DFT results

A Lu–Sn defect pair (Lu_Hf–Sn_Hf) in m-HfO2 (most stable configuration of each charge state) was studied in HSE06 (remark: the supercell may bias an open shell's anisotropy; not checked against measurements), where its transition level above the valence band top at a hydrostatic volume change of -1.5% (0/-1) equals 0.566 eV, its transition level above the valence band top at a hydrostatic volume change of +1.5% (0/-1) equals 0.613 eV, its transition level above the valence band top at -2% biaxial strain in the (001) plane (0/-1) equals 0.674 eV, its transition level above the valence band top at +2% biaxial strain in the (001) plane (0/-1) equals 0.575 eV, its transition level above the valence band top at -1% strain under uniaxial stress along [100] (0/-1) equals 0.639 eV and its transition level above the valence band top at +1% strain under uniaxial stress along [100] (0/-1) equals 0.525 eV.